revTPSS gives Ruddlesden-Popper Sr2ZrO4 (space group I4/mmm) a reciprocal of the direction-averaged inverse hole effective mass of 1.469 m0.